Simulation summary

DFT-PBEsol gives ScZrIn (I4mm, no. 107) a lowest optical phonon at the zone centre (negative if imaginary) of 129.2 cm⁻¹.